Simulation summary

compound; case; method; no. of unpaired e⁻ (charge -1); no. of unpaired e⁻ (charge -2); local magnetic moment on the Ti atom in charge state -2, within its PAW sphere [μB]
B-tantalum pentoxide; point defect Ti_Ta; r²SCAN; 0.0; 1; 0.60